DFT results

Y2GeRuO8 [C2] | DFT-r2SCAN | mean Bader basin volume (Y) 11.9 Å³ | mean Bader basin volume (Ge) 7.2 Å³ | mean Bader basin volume (Ru) 9.8 Å³ | mean Bader basin volume (O) 12.6 Å³
CaZnGe [P63/mmc] | DFT-r2SCAN | reflectance (450 nm) 43 % | reflectance (550 nm) 52 % | reflectance (633 nm) 48 % | reflectance (650 nm) 46 %
BaMg2In2 [I4/mmm] | DFT-r2SCAN | unscreened plasma energy of free electrons 4.59 eV | least unscreened plasma energy over polarisations 4.24 eV | lowest plasmon 10.26 eV | plasmonic quality −ε1/ε2 at 633 nm 0.34 | sunlight absorbed by an opaque piece 43 % | daylight through a 10 nm film 30 %
V4ZnC2S [P-6m2] | DFT-r2SCAN (remark: metallic, and in good metals electrons carry most of the heat) | electronic thermal conductivity by Wiedemann Franz at 300 K 14 W/(m K) | bulk over shear modulus 1.50 | longitudinal sound speed 7.62 km/s | transverse sound speed 4.53 km/s | mean sound speed 5.01 km/s | Debye temperature 661 K | minimum lattice thermal conductivity 1.8 W/(m K)
Ba3Au2Al2 [Immm] | DFT-r2SCAN | electrons per atom (filled shells, Ba 5p) 6.0 | band centre from the Fermi level (filled shells, Ba 5p) -14.20 eV | electrons per atom (filled shells, Au 5d) 9.8 | band centre from the Fermi level (filled shells, Au 5d) -4.77 eV | electrons per atom (filled shells, Al 3p) 2.8 | band centre from the Fermi level (filled shells, Al 3p) -2.01 eV
C6H11BrO2 [P21/c] | r2SCAN + spin-orbit coupling | valence spin splitting 0.00 meV | valence spin splitting coefficient α 0.00 eV Å | conduction spin splitting 0.00 meV | conduction spin splitting coefficient α 0.00 eV Å
CaLa2ScTe4 [P2/m] | r2SCAN+rVV10 | interband ε2 (3 eV) 3.5 | interband ε2 (5 eV) 8.2
BaZnIrO5 [C2/c] | DFT-r2SCAN | electron density of states mass 3.0 m_e | effective density of conduction states at 300 K 1.3e+20 per cm³ | distance to the next conduction band of its spin 0.00 eV | hole mass 5.0 m_e | hole density of states mass 11 m_e | effective density of valence states at 300 K 9e+20 per cm³
Zr2Pd3Zn2 [C2/m] | DFT-r2SCAN | states at the Fermi level per eV per atom of its element (Zr 4d) 1.05 | states at the Fermi level per eV per atom of its element (Pd 4d) 0.18 | states at the Fermi level per eV per atom of its element (Zn 3d) 0.012
K3USn2S6 [C2/m] | r2SCAN+rVV10 shifted to the HSE06 gap | refractive index at long wavelengths 2.57 | electronic permittivity 6.61 | refractive index at 589 nm 2.97 | birefringence at long wavelengths 0.398 | birefringence at 589 nm 0.760 | onset of direct absorption at 1 per μm 1.91 eV
La2GeTaN5 [Cmc21] | DFT-r2SCAN | electron density of states mass 0.55 m_e | effective density of conduction states at 300 K 1e+19 per cm³ | distance to the next conduction band 0.93 eV | hole mass 1.5 m_e | hole density of states mass 3.0 m_e | effective density of valence states at 300 K 1.3e+20 per cm³
Y4Cu3In [R-3m] | DFT-r2SCAN | states at the Fermi level 0.66 per eV per atom
Sc2CrFe3 [P63/mmc] | DFT-r2SCAN | plasma frequency 2.96 eV | rms Fermi velocity 2.74 ×10⁵ m/s | resistivity times mean free path 18.4 ×10⁻¹⁶ Ω m² | lowest plasma frequency 2.88 eV | highest plasma frequency 3.01 eV | resistivity times mean free path along best axis 17.6 ×10⁻¹⁶ Ω m²
Sc5IrPt2 [Pbam] | DFT-r2SCAN | states at the Fermi level 0.65 per eV per atom
barium chlorapatite (Ba5(PO4)3Cl) | r2SCAN shifted to the HSE06 gap | refractive index at 589 nm (across c) 1.72 | refractive index at 589 nm (along c) 1.73; vs expt.: refractive index 1.701 (at 589 nm, in the basal plane), refractive index 1.699 (at 589 nm, along c)
FeH10C8O12 [P-1] | r2SCAN+U+rVV10 shifted to the HSE06 gap | refractive index at long wavelengths 1.84 | electronic permittivity 3.37 | refractive index at 589 nm 1.92 | birefringence at long wavelengths 0.546 | birefringence at 589 nm 0.664 | Abbe number 11
NbSb2 [C2/m], 121Sb Mössbauer spectrum | DFT-r2SCAN | mean isomer shift against InSb 0.13 mm/s
ScRhGe [Ima2] | DFT-r2SCAN | volume 16.4 Å³/atom
La2Zn3Al [Imm2] | DFT-r2SCAN | net moment 0.23 μB/atom
La4Rh3Cu [Pmm2] | DFT-r2SCAN | volume 24.0 Å³/atom
Y3Al4Ge2 [C2/m] | DFT-r2SCAN | electrons per atom (filled shells, Y 4d) 2.2 | band centre from the Fermi level (filled shells, Y 4d) -2.13 eV | electrons per atom (filled shells, Al 3p) 2.3 | band centre from the Fermi level (filled shells, Al 3p) -3.15 eV | electrons per atom (filled shells, Ge 4s) 1.2 | band centre from the Fermi level (filled shells, Ge 4s) -9.70 eV
Ba2InHfO6 [Fm-3m] | DFT-r2SCAN | electrons per atom (filled shells, Hf 5d) 1.9 | band centre from the Fermi level (filled shells, Hf 5d) -2.56 eV | electrons per atom (filled shells, O 2p) 5.1 | band centre from the Fermi level (filled shells, O 2p) -1.54 eV
SrAu3Zn2 [P6/mmm] | DFT-r2SCAN | energy of formation -0.50 eV/atom
Ca3Au2Zn2P4 [P-3m1] | DFT-r2SCAN | field gradient Vzz (Zn) -0.96 ×10²¹ V/m² | field gradient's asymmetry (Zn) 0.00 | quadrupole coupling size (Zn) 2.82 MHz | highest NQR line (Zn) 0.847 MHz